Sc8AgGa2 (C2/m)
functional: DFT (r2SCAN)
free-carrier plasma frequency: 1.26 eV
square root of the mean-square Fermi velocity: 1.51 ×10⁵ m/s
ρ·λ: 50.2 ×10⁻¹⁶ Ω m²
lowest plasma frequency ωp: 1.12 eV
plasma frequency along the direction where it is highest: 1.48 eV
ρλ product along the best axis: 37.4 ×10⁻¹⁶ Ω m²